Computed values

Compound; Space group; Functional; Remark; Result
LiNbO3-type NiPbO3; -; r2SCAN meta-GGA; -; "largest local moment 1.57 μ_B; μ_0M_s 0.00 T; abs((N_↑ − N_↓)/(N_↑ + N_↓)) at EF 0.0 %; FM stabilisation energy against the most favourable competing order -81 meV per magnetic atom"
Cu2BaF8; I422, #97; DD-r²SCANH with spin-orbit coupling; -; smallest vertical gap relative to the band gap Eg, both from DD-r2SCANH 0.04 eV
calcite CaCO3; R-3c; HSE06 hybrid DFT; -; magnetic moment 0.00 μB/atom
Fe2NdBaO5; P4/mmm, #123; r²SCAN+U; 4f moments left out; "largest local moment 3.70 μ_B; μ_0M_s 0.00 T; FM stabilisation energy against the most favourable competing order -120 meV per magnetic atom"
Cu2WS4; P-42m; r²SCAN+rVV10; -; formation energy per atom -0.51 eV atom⁻¹
YIr3Ga2; P6/mmm; r2SCAN meta-GGA; -; volume per atom 17.0 Å³ per atom
Ca4FeSe5; R-3m; r2SCAN meta-GGA; -; "largest local moment 3.52 μ_B; μ_0M_s 0.00 T"
IrNi2HfB2; P6_222, #180; r2SCAN meta-GGA; -; "density ρ 13.02 g cm⁻³; decomposition energy (negative if stable) 23 meV atom⁻¹; cohesive energy 6.52 eV atom⁻¹; density of states at the Fermi level 0.28 per eV per atom"
GdSb2O4Br; P21/c; r²SCAN+rVV10; -; formation energy per atom -2.19 eV atom⁻¹
ReSnCl8; P2, #3; r²SCAN+rVV10; -; "largest local moment 1.57 μ_B; μ_0M_s 0.00 T; FM stabilisation energy against the most favourable competing order -22.3 meV per magnetic atom"
MnBe2I6; Ibam, #72; r²SCAN+U+rVV10; -; formation energy per atom -0.68 eV atom⁻¹
ferruccite (NaBF4); -; r²SCAN0; -; calculated band gap 11.95 eV